Computed values

We ran GGA-PBEsol on the (110) surface of GeSiO4 (C2221) (15.2 Å film) and found that its conduction band minimum below the vacuum level is 4.19 eV.
We ran rev-vdW-DF2 on a freestanding sheet of BN (No. 187) (4-layer slab) and found that its energy of cleavage is 0.39 J m⁻².
We ran GGA-PBEsol on the (010) surface of CoNiB2 (Amm2) (8.6 Å film) and found that its work function is 5.05 eV.
When a freestanding sheet of Al3InGa2TeSe5 is calculated with GGA-PBE (remark: doubtful), the conduction band minimum below the vacuum level is 3.83 eV.